Calculated properties

Q: What does r2SCAN+rVV10 give for C6H4Cl2CoN2 in No. 62?
A: The E_form is -0.14 eV per atom.

Task: estimate the r2SCAN result for BaMgPdGa in No. 160.
Answer: E_form -0.49 eV per atom

Q: What does r2SCAN give for LiBa4Pu3O12 in No. 12?
A: The E_form is -3.09 eV per atom.

Q: What does r2SCAN give for Li2ZnSi in No. 194?
A: The E_form is -0.32 eV per atom.

Task: estimate the r2SCAN result for PaO2F in No. 156.
Answer: E_form -3.87 eV per atom

Task: estimate the r2SCAN+rVV10 result for Rb2AuAs in No. 63.
Answer: E_form -0.58 eV per atom

Task: estimate the r2SCAN+rVV10 result for C11H11N3O4 in No. 2.
Answer: E_form -0.30 eV per atom

Q: What does r2SCAN give for ScPd2Sb in Pmmn?
A: The E_form is -0.88 eV per atom.

Task: estimate the r2SCAN+rVV10 result for GaPSe2S2 in No. 16.
Answer: E_form -0.38 eV per atom

Q: What does r2SCAN give for CaAg10Al2 in Fmmm?
A: The E_form is -0.11 eV per atom.

Task: estimate the r2SCAN result for Mo3Mn8Si8 in No. 62.
Answer: E_form -0.40 eV per atom

Q: What does r2SCAN+U+rVV10 give for CuRuI6 in No. 12?
A: The E_form is -0.08 eV per atom.

Task: estimate the r2SCAN result for Y3Co2Si4 in No. 12.
Answer: E_form -0.75 eV per atom

Q: What does r2SCAN give for zinc selenate in No. 31?
A: The E_form is -1.00 eV per atom.
In the lab, ZnSeO4 (phase not stated) shows a formation enthalpy of -664.73 kJ/mol (298.15 K, solution calorimetry).

Q: What does r2SCAN give for BaNi3S3 in No. 176?
A: The E_form is -0.93 eV per atom.

Task: estimate the r2SCAN result for Sr3Ag4Zn4 in No. 71.
Answer: E_form -0.23 eV per atom